Calculated properties

| Compound | Case | Method | Remark | Result |
|---|---|---|---|---|
| neutral Si–N hydrolysis of Si(OH)3-NH2 (Si3N4 cluster model) in water | extra explicit H2O: 6, medium: pure water, mechanism: associative | ωB97M-V/C-PCM//B3LYP-D4 | this method missed its lab check; ωB97M-V's Si-N barriers are far below those from measured etch rates | Gibbs free energy of activation ΔG‡ at 25 °C for the greatest climb from the reactants or any previously reached minimum 52.2 kJ mol⁻¹; per-bond log10 TST rate (rate in s⁻¹) in water alone at T = 25 °C 3.7 |
| aqueous-phase Si–H bond breaking induced by F⁻ in the SiH2(SiH3)–H cluster representing Si | extra explicit waters: 3, etchant: 1 M, mechanism: associative | PBE0-D3(BJ)/SMD//B3LYP-D4 | this method missed its lab check | Gibbs free energy of activation ΔG‡ at 25 °C for the greatest climb from the reactants or any previously reached minimum 106.6 kJ mol⁻¹; log₁₀(k_TST/s⁻¹) per bond (25 °C, [etchant] = 1 M) -5.9 |
| the aqueous cleavage of the Si-N bond of Si(OSiH3)(NH2)2-NHSiH3 (a cluster model of silicon oxynitride) by OH⁻ | 3 further explicit waters, etchant at 1 mol/L, an alternative to the lowest path found, associative path | PBE0-D3(BJ)/SMD//B3LYP-D4 | this method missed its lab check; ωB97M-V's Si-N barriers are far below those from measured etch rates | Gibbs free energy of activation ΔG‡ at 25 °C for the greatest climb from the reactants or any previously reached minimum 57.8 kJ mol⁻¹ |
| Si–Ge bond oxidation in Si(GeH3)2(OH)-GeH3 (SiGe cluster model) by aqueous H2O2 | reactants plus 3 explicit H2O, etchant conc. 1 M, multistep oxidative route | ωB97M-V/SMD//B3LYP-D4 | this method missed its lab check; ωB97M-V's barriers for Ge and SiGe are far above those from measured etch rates | Gibbs free energy of activation ΔG‡ at 25 °C for the greatest climb from the reactants or any previously reached minimum 91.2 kJ mol⁻¹; log₁₀(k_TST/s⁻¹) per bond (25 °C, [etchant] = 1 M) -3.2; log_10 of the per-bond second-order Eyring rate constant (M⁻¹ s⁻¹) at 25 °C in the dilute limit -3.2 |
| aqueous cleavage of the Ge-Si bond of Ge(OSiH3)(SiH3)2-SiH3 (a cluster model of SiGe under its native oxide) by water | microsolvated by 3 additional waters, in pure water, direct adduct-free channel | ωB97M-V/SMD//B3LYP-D4 | this method missed its lab check; ωB97M-V's barriers for Ge and SiGe are far above those from measured etch rates | Gibbs free energy of activation ΔG‡ at 25 °C for the greatest climb from the reactants or any previously reached minimum 165.1 kJ mol⁻¹; per-bond log10 TST rate (rate in s⁻¹) in water alone at T = 25 °C -16.1 |
| aqueous cleavage of the Hf-O bond of Hf(OH)3-OSi(OH)3 (a cluster model of a silicate of Hf) by acid hydrolysis with H3O⁺ | with 3 extra water molecules treated explicitly, 1 mol L⁻¹ etchant, via hydrolysis | ωB97M-V/C-PCM//B3LYP-D4 | this method missed its lab check; the metal has fewer neighbors than in many solids, so may react far more easily than its film; the metal may hold too few waters; ωB97M-V's barriers on metals are below measured ones; forms with a further bridge, which can be much lower, were left out | Gibbs free energy of activation ΔG‡ at 25 °C for the greatest climb from the reactants or any previously reached minimum 86.5 kJ mol⁻¹; log₁₀(k_TST/s⁻¹) per bond (25 °C, [etchant] = 1 M) -2.4 |
| oxidation of the Si-Ge bond in the SiGe cluster model SiH2(OH)-Ge(SiH3)3 by aqueous peracetic acid | microsolvated by 3 additional waters, etchant at 1 mol L⁻¹, alternative to the lowest-energy path found, oxidation in a single step | ωB97M-V/C-PCM//B3LYP-D4 | this method missed its lab check; ωB97M-V's barriers for Ge and SiGe are far above those from measured etch rates | Gibbs free energy of activation ΔG‡ at 25 °C for the greatest climb from the reactants or any previously reached minimum 115.5 kJ mol⁻¹ |
| the aqueous cleavage of the Si-N bond of Si(NH2)3-N(SiH3)2 (a cluster model of silicon nitride) by two HF | 3 further explicit waters, etchant at 1 mol/L, its parts already together, associative path | r2SCAN-D4/SMD//B3LYP-D4 | this method missed its lab check; probably overstates the barrier, as another protonated group would leave first; another path, with a much lower barrier, may be taken instead; ωB97M-V's Si-N barriers are far below those from measured etch rates | Gibbs free energy of activation ΔG‡ at 25 °C for the greatest climb from the reactants or any previously reached minimum 71.1 kJ mol⁻¹; log10 of the Eyring rate constant per bond (s⁻¹) at 25 °C and 1 M preassociated etchant 0.3 |
| wet-etch step in which NH3 in water breaks the Si-O bond of the SiO2 cluster model SiF3-OSiH3 | plus 3 explicit H2O, etchant conc. 1 M, proceeding associatively on a path other than the lowest found | ωB97M-V/SMD//B3LYP-D4 | this method missed its lab check; rough, as a constrained structure stands in for a saddle | Gibbs free energy of activation ΔG‡ at 25 °C for the greatest climb from the reactants or any previously reached minimum 78.7 kJ mol⁻¹ |
| Nb–N bond scission by HCl(aq) in the NbO(OH)2-NHNbO(OH)2 cluster model of an oxidized Nb nitride surface | 3 additional explicit water molecules, 1 M preassociated etchant, incoming ligand binds to the metal first | r2SCAN-D4/SMD//B3LYP-D4 | this method missed its lab check; rough, as its top isn't a saddle; the metal has fewer neighbors than in many solids, so may react far more easily than its film; the metal may hold too few waters; ωB97M-V's barriers on metals are below measured ones; forms with a further bridge, which can be much lower, were left out | Gibbs free energy of activation ΔG‡ at 25 °C for the greatest climb from the reactants or any previously reached minimum 25.5 kJ mol⁻¹; log10 of the Eyring rate constant per bond (s⁻¹) at 25 °C and 1 M preassociated etchant 8.3 |
| aqueous-phase attack of the OH⁻ ion that cleaves the Si–N bond of Si(OH)3-NHSi(OH)3 (a cluster representing silicon nitride) | extra explicit waters: 3, etchant: 1 M, mechanism: associative | ωB97M-V/C-PCM//B3LYP-D4 | this method missed its lab check; ωB97M-V's Si-N barriers are far below those from measured etch rates | Gibbs free energy of activation ΔG‡ at 25 °C for the greatest climb from the reactants or any previously reached minimum 48.4 kJ mol⁻¹; log₁₀(k_TST/s⁻¹) per bond (25 °C, [etchant] = 1 M) 4.3 |
| aqueous cleavage of the Ti-N bond of Ti(NH2)3-NHTi(NH2)3 (a cluster model of a nitrogen-rich nitride of Ti) by HF | microsolvated by 3 extra waters, 1 mol/L etchant, metal binds the entering ligand first | LC-ωPBE-D3(BJ)/SMD//B3LYP-D4 | this method missed its lab check; the metal has fewer neighbors than in many solids, so may react far more easily than its film; the metal may hold too few waters; ωB97M-V's barriers on metals are below measured ones; forms with a further bridge, which can be much lower, were left out | overall free-energy barrier ΔG‡ (25 °C, largest climb from the reactants or any earlier minimum, even an off-pathway one) 49.4 kJ mol⁻¹; log₁₀(k_TST/s⁻¹) per bond (25 °C, [etchant] = 1 M) 4.1 |
| Si–N bond cleavage in Si(NH2)3-NHSi(CH3)3 (a cluster model of SiCN) by HF2⁻ in aqueous solution | extra explicit waters: 3, etchant: 1 M, mechanism: associative | ωB97M-V/SMD//B3LYP-D4 | this method missed its lab check; probably overstates the barrier, as another protonated group would leave first; ωB97M-V's Si-N barriers are far below those from measured etch rates | Gibbs free energy of activation ΔG‡ at 25 °C for the greatest climb from the reactants or any previously reached minimum 50.0 kJ mol⁻¹; log₁₀(k_TST/s⁻¹) per bond (25 °C, [etchant] = 1 M) 4.0 |
| Si-N bond-breaking reaction in wet etching of silicon nitride by aqueous F⁻ (cluster model Si(NH2)2(OH)-NHSiH3) | plus 3 explicit H2O, etchant conc. 1 M, proceeding associatively on a path other than the lowest found | DLPNO-CCSD(T)/CBS//B3LYP-D4 plus ωB97M-V/SMD solvation | this method missed its lab check; ωB97M-V's Si-N barriers are far below those from measured etch rates | Gibbs free energy of activation ΔG‡ at 25 °C for the greatest climb from the reactants or any previously reached minimum 79.5 kJ mol⁻¹ |
| aqueous reaction in which the HO2⁻ anion oxidizes the germanium–silicon bond of the SiGe model cluster GeH(GeH3)(SiH3)-SiH3 | reactants plus 3 explicit H2O, etchant conc. 1 M, multistep oxidative route | ωB97M-V/C-PCM//B3LYP-D4 | this method missed its lab check; ωB97M-V's barriers for Ge and SiGe are far above those from measured etch rates | Gibbs free energy of activation ΔG‡ at 25 °C for the greatest climb from the reactants or any previously reached minimum 39.6 kJ mol⁻¹; log₁₀(k_TST/s⁻¹) per bond (25 °C, [etchant] = 1 M) 5.8 |
| OH⁻-induced rupture of the Ge–Ge bond in the model SiGe cluster GeH(GeH3)(SiH3)-GeH3 in water | direct mechanism with no adduct intermediate, 3 additional explicit waters, etchant concentration 1 mol/L | LC-ωPBE-D3(BJ)/SMD//B3LYP-D4 | this method missed its lab check; ωB97M-V's barriers for Ge and SiGe are far above those from measured etch rates | Gibbs free energy of activation ΔG‡ at 25 °C for the greatest climb from the reactants or any previously reached minimum 125.1 kJ mol⁻¹; log₁₀(k_TST/s⁻¹) per bond (25 °C, [etchant] = 1 M) -9.1 |
| silicon nitride wet-etch step in which aqueous F⁻ with NH4⁺ breaks the Si-N bond of the model cluster Si(NH2)2(OH)-NHSiH3 | with 3 extra waters treated explicitly, 1 mol L⁻¹ preassembled etchant, via an associative path other than the lowest path identified | LC-ωPBE-D3(BJ)/SMD//B3LYP-D4 | this method missed its lab check; ωB97M-V's Si-N barriers are far below those from measured etch rates | Gibbs free energy of activation ΔG‡ at 25 °C for the greatest climb from the reactants or any previously reached minimum 51.1 kJ mol⁻¹ |
| aqueous cleavage of the Si-O bond of Si(CH2SiH3)(OH)2-OSiH3 (a cluster model of a low-k film or a silane's monolayer) by HF2⁻ | plus 3 explicit H2O, etchant conc. 1 M, proceeding associatively on a path other than the lowest found | ωB97M-V/SMD//B3LYP-D4 | this method missed its lab check | Gibbs free energy of activation ΔG‡ at 25 °C for the greatest climb from the reactants or any previously reached minimum 78.6 kJ mol⁻¹ |
| aqueous Si–N bond cleavage by H2O, assisted by H3PO4, in the hydrogen-rich nitride or polysilazane cluster model SiH3-NHSiH3 | extra explicit waters: 3, etchant: 1 M, mechanism: associative | r2SCAN-D4/SMD//B3LYP-D4 | this method missed its lab check; ωB97M-V's Si-N barriers are far below those from measured etch rates | Gibbs free energy of activation ΔG‡ at 25 °C for the greatest climb from the reactants or any previously reached minimum 51.0 kJ mol⁻¹; log₁₀(k_TST/s⁻¹) per bond (25 °C, [etchant] = 1 M) 3.9 |
| hydrolysis of the Si-Si bond in SiH2(OH)-SiF3 (a cluster model of silicon) in aqueous solution | extra explicit H2O: 3, medium: pure water, mechanism: associative | LC-ωPBE-D3(BJ)/SMD//B3LYP-D4 | this method missed its lab check | Gibbs free energy of activation ΔG‡ at 25 °C for the greatest climb from the reactants or any previously reached minimum 61.7 kJ mol⁻¹; per-bond log10 TST rate (rate in s⁻¹) in water alone at T = 25 °C 2.0 |
| aqueous oxidation of the Ge-H bond of GeH(GeH3)2-H (a cluster model of germanium) by H2O2 with H3O⁺ | 3 extra explicit H2O, preassociated etchant at 1 mol/L, concerted oxidation | ωB97M-V/SMD//B3LYP-D4 | this method missed its lab check; ωB97M-V's barriers for Ge and SiGe are far above those from measured etch rates | Gibbs free energy of activation ΔG‡ at 25 °C for the greatest climb from the reactants or any previously reached minimum 123.7 kJ mol⁻¹; log10 of the Eyring rate constant per bond (s⁻¹) at 25 °C and 1 M preassociated etchant -8.9 |
| Si(OSiH3)2(CH3)–OSiH3 + HF2⁻(aq) (Si–O cleavage, low-k SiCOH cluster model) | extra explicit waters: 3, etchant: 1 M, mechanism: associative | ωB97M-V/SMD//B3LYP-D4 | this method missed its lab check | Gibbs free energy of activation ΔG‡ at 25 °C for the greatest climb from the reactants or any previously reached minimum 61.5 kJ mol⁻¹; log₁₀(k_TST/s⁻¹) per bond (25 °C, [etchant] = 1 M) 2.0; log_10 of the per-bond second-order Eyring rate constant (M⁻¹ s⁻¹) at 25 °C in the dilute limit 2.0 |
| the aqueous cleavage of the Si-Cl bond of SiCl3-Cl by water (helped by HF) | 3 further explicit waters, etchant at 1 mol/L, a second alternative to the lowest path found, associative path | PBE0-D3(BJ)/SMD//B3LYP-D4 | this method missed its lab check | Gibbs free energy of activation ΔG‡ at 25 °C for the greatest climb from the reactants or any previously reached minimum 62.0 kJ mol⁻¹ |
| the aqueous cleavage of the Si-O bond of Si(CH2Cl)(OH)2-OSiH3 (a cluster model of a low-k film or a silane's monolayer) by HF | 3 further explicit waters, etchant at 1 mol/L, associative path | ωB97M-V/SMD//B3LYP-D4 | this method missed its lab check | Gibbs free energy of activation ΔG‡ at 25 °C for the greatest climb from the reactants or any previously reached minimum 54.6 kJ mol⁻¹; log₁₀(k_TST/s⁻¹) per bond (25 °C, [etchant] = 1 M) 3.2; log_10 of the per-bond second-order Eyring rate constant (M⁻¹ s⁻¹) at 25 °C in the dilute limit 3.2 |